DFT results

Calculations on CuPd4O5 [Ama2] (temperature: 300) with Boltzmann equation in PET-MAD, on a structure that the potential relaxed and DFT didn't yield a κC/(κP + κC) at 300 K (phonon BTE, ML potential) of 2.05 %, a 4ph share of the total scattering rate of heat-carrying phonons at 300 K (phonon BTE with an ML potential) of 7.9 %, a phonon mean free path at 50% cumulative lattice thermal conductivity at 300 K (BTE, machine-learning potential) of 99.8 nm, a BTE-calculated a-axis lattice thermal conductivity κL at T = 300 K using a machine learning potential (MLP) of 36.54 W/m·K, a phononic thermal conductivity κph parallel to the crystallographic b axis at 300 K from the BTE with a machine learning potential (MLP) of 30.09 W/m·K and a c-axis lattice thermal conductivity at 300 K from the Boltzmann transport equation with a machine-learned potential of 33.76 W/m·K.

Calculations on the Sr₃Ag₈TiNb₃O₁₃(001) surface [P1̄] with r2SCAN+rVV10 yield an E_surf of 1.2 J/m^2.